| formula | symmetry | method | remark | formation energy from the elements [eV/atom] |
|---|---|---|---|---|
| intermetallic NbIr | P4/mmm, tetragonal | PBEsol+SOC | - | -0.53 |
| MoW2N6 | C222 | r2SCAN+D3(BJ) | - | -0.22 |
| intermetallic InAlBi2 | Pmmn, orthorhombic | BEEF-vdW | - | 0.14 |
| PbMgSnHgTe4 | P2/m, monoclinic | LDA | - | -0.34 |
| barium strontium scandium selenide BaSrSc2Se6 | Cm, monoclinic | r2SCAN+D3(BJ) | doubtful: it includes the strain energy of another functional's geometry | -1.86 |
| titanium niobium gallium carbide TiNbGaC | P6_3mc, hexagonal | r²SCAN | - | -0.79 |
| barium tin lead oxide Ba3Sn2PbO9 | P-3m1, trigonal | r2SCAN+rVV10 | - | -2.36 |
| magnesium scandium indium silicide MgScInSi | Pmmm, orthorhombic | PET-OMat-S (machine-learned potential) | - | -0.29 |
| intermetallic TaCuPtPd | I-4m2, tetragonal | LDA | - | -0.40 |
| Sc2Y | P6/mmm | GGA-PBEsol | - | 0.07 |
| intermetallic TiIr | Cmmm, orthorhombic | SOGGA | - | -0.86 |
| PbGaAlS4 | P4/nbm | HSE06 | - | -0.91 |